First-principles data

La<sub>3</sub>SnO<sub>6</sub> (space group R-3); r2SCAN meta-GGA; bulk modulus B<sub>0</sub> 116 GPa
K2CaBr4 (space group Pbam); r²SCAN+rVV10; bulk modulus B<sub>0</sub> 19 GPa
B20 RuGe (space group P2<sub>1</sub>3); r²SCAN+rVV10; bulk modulus B<sub>0</sub> 195 GPa
Y<sub>3</sub>GeN<sub>2</sub> (space group P6<sub>3</sub>/mmc); r²SCAN+rVV10; bulk modulus B<sub>0</sub> 128 GPa
ZrNBr (space group R-3m); r²SCAN+D4; bulk modulus B<sub>0</sub> 47 GPa
BiAs2S4 (space group P1); r²SCAN+rVV10; bulk modulus B<sub>0</sub> 24 GPa
Ag<sub>2</sub>CdSiTe<sub>4</sub> (space group I-4); r2SCAN meta-GGA; bulk modulus B<sub>0</sub> 44 GPa
ScTiB<sub>4</sub> (space group P6/mmm); r2SCAN meta-GGA; bulk modulus B<sub>0</sub> 225 GPa
BaSr2Br6 (space group P-31m); r²SCAN+rVV10; bulk modulus B<sub>0</sub> 21 GPa
Sc<sub>7</sub>Pt<sub>2</sub>S<sub>2</sub> (space group Imm2); r2SCAN meta-GGA; bulk modulus B<sub>0</sub> 92 GPa
Nb<sub>4</sub>ZnGaC<sub>2</sub> (space group P-6m2); r2SCAN meta-GGA; bulk modulus B<sub>0</sub> 178 GPa
Zr<sub>5</sub>Ir<sub>3</sub> (space group P6<sub>3</sub>/mcm); r2SCAN meta-GGA; bulk modulus B<sub>0</sub> 168 GPa